DFT results

With PET-OMat-S (machine-learned potential), we obtain for K2RhO2F (P-3m1) a Voigt–Reuss–Hill shear modulus of 46.97 GPa, a Young's modulus (Voigt–Reuss–Hill average) of 118.4 GPa, a single-crystal elastic constant C11 of 163.3 GPa, a single-crystal elastic constant C12 of 42.34 GPa, a single-crystal elastic constant C13 of 50.34 GPa and a single-crystal elastic constant C33 of 130.5 GPa.
Calculations on Ta₂O₅ (ditantalum pentoxide) (Pmmn, No. 59) with PBEsol yield a relative permittivity ε_r (electronic contribution, averaged over directions) of 5.293 and a direction-averaged n(0) of 2.301. As measured, Ta2O5 (phase not stated) has an electronic permittivity of 4.84 (from refractive index squared) and a refractive index of 2.28 (at 400 nm).
With r2SCAN+SOC, we obtain for BaLa2Zn2 (Cmmm) a ΔH_f of -0.15 eV/atom.
Calculations on In₃Al₂AsSb₄ (R3m, No. 160) (-1% biaxial strain parallel to (10-10)) with HSE06 yield a calculated band gap of 0.30 eV.
Calculations on CdGa₄P₄Se (R3m, No. 160) (+1% [0001] uniaxial strain) with PBEsol yield an E_strain of 0.951 meV per atom and a uniaxial stress σ (positive in tension) of 1.426 GPa.
With r2SCAN, we obtain for KCo2P2 (I4/mmm) a lowest ω_opt(Γ) (< 0 if imaginary) of 115.8 cm⁻¹.
With optB86b-vdW, we obtain for PbS (lead monosulfide) (P2₁/m, No. 11) (external pressure of 3 GPa) a calculated band gap of 0.32 eV. As measured, PbS (NaCl type, Fm-3m) at ambient pressure has a band gap of 0.42 eV (300 K, direct).
Calculations on InBiO₄ (P2/c, No. 13) (+1.5% biaxial strain parallel to (001)) with M11 (remark: doubtful) yield a calculated E_g^dir of 6.284 eV.